r2SCAN gives Pt2US4 (I41/a) a largest site-resolved magnetic moment of 2.01 μB, a μ_0M_s of 0.17 T and an energy advantage of parallel spin alignment over the best alternative arrangement of 2 meV per magnetic atom.